{"formula": "Sn2CrWTe6", "case": "sheet", "xc": "DFT-PBE", "net magnetic moment μ [Bohr magnetons per atom]": 0.27}
{"formula": "Cu3Au-type Pt3Mn", "xc": "rev-vdW-DF2", "net magnetic moment μ [Bohr magnetons per atom]": 1.05, "experimental value": "saturation moment per atom 1.03 μB (Cu3Au type, 77 K)"}
{"formula": "tetragonal Fe2KSb2", "sg": "#139", "case": "at the lattice parameters of KFe2As2", "xc": "DFT-PBEsol", "net magnetic moment μ [Bohr magnetons per atom]": 0.56}
{"formula": "cubic AgMn", "sg": "#221", "xc": "RPBE", "remark": "not the ground state", "net magnetic moment μ [Bohr magnetons per atom]": 2.09}
{"formula": "cubic MoMnBa2O6", "sg": "#225", "case": "pressure: 4 GPa", "xc": "DFT (LDA)", "net magnetic moment μ [Bohr magnetons per atom]": 0.37}
{"formula": "cubic Pt3Gd", "sg": "#221", "xc": "DFT (LDA)", "net magnetic moment μ [Bohr magnetons per atom]": 1.76}
{"formula": "trigonal FeCuCs2F6", "sg": "#164", "xc": "DFT-r2SCAN", "net magnetic moment μ [Bohr magnetons per atom]": 0.50}
{"formula": "1T-MnTe2", "xc": "rev-vdW-DF2", "net magnetic moment μ [Bohr magnetons per atom]": 0.95}
{"formula": "hexagonal CoY2Sb2", "sg": "#194", "xc": "DFT-PBE", "net magnetic moment μ [Bohr magnetons per atom]": 0.19}
{"formula": "orthorhombic VTi2HfO8", "sg": "#35", "xc": "DFT-PBEsol", "net magnetic moment μ [Bohr magnetons per atom]": 0.08}
{"formula": "tetragonal CrHf4N5", "sg": "#87", "case": "-1% biaxial strain parallel to (001)", "xc": "MS2", "remark": "doubtful: the cells may be in different spin or electronic states, so their differences needn't come from the stated change", "net magnetic moment μ [Bohr magnetons per atom]": 0.22}
{"formula": "monoclinic Co2Mn5LaO12", "sg": "#12", "xc": "PBE+U", "net magnetic moment μ [Bohr magnetons per atom]": 1.20}
{"formula": "hexagonal Cu5Ni4Co", "sg": "#187", "xc": "DFT-PBE", "net magnetic moment μ [Bohr magnetons per atom]": 0.18}
{"formula": "tetragonal Ni2RuFe2", "sg": "#107", "xc": "DFT-PBEsol", "remark": "doubtful", "net magnetic moment μ [Bohr magnetons per atom]": 1.06}
{"formula": "EuNi4Cd2", "sg": "I4/mcm", "xc": "PBE+U", "net magnetic moment μ [Bohr magnetons per atom]": 0.99}
{"formula": "antiperovskite Mn3GaC", "sg": "Pm-3m", "xc": "DFT-r2SCAN", "net magnetic moment μ [Bohr magnetons per atom]": 1.94, "experimental value": "saturation moment per atom 0.852 μB (cubic perovskite, ferromagnetic cubic phase)"}